Simulation summary

Task: estimate the PBE result for BaBe2SiAs (I4mm).
Answer: total magnetic moment per atom 0.00 Bohr magnetons per atom

Task: estimate the r2SCAN result for BaHgSn (Pnma).
Answer: total magnetic moment per atom 0.00 Bohr magnetons per atom

Task: estimate the r2SCAN+U result for La2FeReO8 (I-4).
Answer: total magnetic moment per atom 0.00 Bohr magnetons per atom

Task: estimate the r2SCAN result for Ba2HgAs2 (Cmc2_1).
Answer: total magnetic moment per atom 0.00 Bohr magnetons per atom